First-principles data

compound & space group & method & lattice constant a [Å] & lattice constant b [Å] & lattice constant c [Å] \\
\hline
DyTiFe11C & Imm2 & DFT-PBE & 4.823 & 8.534 & 8.474 \\